First-principles data

crystal; space group; system; method; inelastic lifetime τ of 2 eV electrons in the G0W0 approximation [fs]; G0W0 electron inelastic scattering length at 2 eV [nm]; G0W0 hole lifetime at 2 eV [fs]; hole IMFP at 2 eV (G0W0) [nm]; G0W0 electron inelastic scattering length at 5 eV [nm]
RuBe4Al; F-43m; start: r²SCAN; G0W0 from r2SCAN; 13.5; 4.7; 3.1; 0.9; 1.7